With DFT (r2SCAN), we obtain for an As dangling bond backed by one each of As, Ga and In, with an Br atom added, near the interface of Al2O3 on As-terminated In0.5Ga0.5As(001) (0.9 Å inside the In0.5Ga0.5As from interface 1, where its top As-terminated (001) surface meets Al2O3) (remark: one site in one model; shallow levels aren't counted; a lower structure may be missing; the passivant also bonds to other atoms) a stable charge state q for E_F anywhere in the In0.5Ga0.5As band gap of 0.00 e.